DFT results

r2SCAN+rVV10 predicts that Al8Cr7Se20 (R3m, No. 160) (remark: the magnetic order is undecided) has a largest local moment of 3.51 Bohr magnetons, a magnetic polarization J of 0.38 T, a magnitude of the spin polarisation of the Fermi-level density of states of 100 % and an E(lowest non-FM order) − E(FM) of 0.0 meV per magnetic atom.

r2SCAN predicts that TaNiGa (F-43m, No. 216) has a bulk modulus of 183 GPa.

HSE06 predicts that Cs2(SH)(SeH) (P42/m, No. 84) has a calculated smallest direct gap of 4.27 eV and a calculated energy gap including spin-orbit interaction of 4.24 eV.

r2SCAN predicts that LiReAl2 (P4/mmm) has an atomic volume of 14 Å3/atom.

r2SCAN predicts that Sc4MoSnB8Sb (P3m1, No. 156) has a ΔEf of -0.7 eV per atom.

r2SCAN gives Ti2Ta4C5 (C2/m, No. 12) a net spin moment of 0.0 Bohr magnetons per atom.

r2SCAN predicts that Pd7Tl (P4/mmm, No. 123) has a net spin moment of 0.0 Bohr magnetons per atom.

r2SCAN+DMFT at 600 K with a fixed double counting gives NaFe12As6 (P-31m, No. 162) (double counting: fixed, kelvin: 600) a DMFT magnetic-ion character of the band-edge states (lesser of the two edge values, 0 if there is no gap or a broad band defines it) of 0.00 %.

a learned potential, on slabs that it relaxed and DFT didn't gives stannite Ag2ZnSnTe4 (face: (0 0 1)) a mean surface energy γ of the equilibrium morphology (slabs relaxed by ML force field, not by DFT) of 0.42 J/m2, a relative area of the predominant {hkl} family on the equilibrium crystal shape (ECS), from MLIP-optimized slabs without DFT reoptimization of 26 %, an equilibrium crystal shape (ECS) flatness (slabs relaxed by ML potential, not DFT) of 1.22, an elongation of the Wulff construction from slabs optimized with a machine learning interatomic potential but not with DFT of 1, a Wulff shape sphericity (MLIP-relaxed slabs, no DFT relaxation) of 0.95 and an A({001})/A_total in the Wulff construction (slabs relaxed by MLIP only, not DFT) of 22 %.

r2SCAN predicts that K3Pd8Hg (P3m1, No. 156) has a D_calc of 8.36 g/cm3, a formation energy with respect to competing phases of 105 meV atom⁻¹, an E_coh of 3.00 eV per atom and a total DOS at the Fermi energy of 0.82 per eV per atom.

r2SCAN gives the (001) TiTa5C2N surface (Cm, No. 8) a surface formation energy of 3.1 J/m2.

r2SCAN+rVV10 gives PbTiO4 (P21/c, No. 14) a D_calc of 7.36 g/cm3, a formation energy with respect to competing phases of 55 meV atom⁻¹ and an E_coh of 5.39 eV per atom.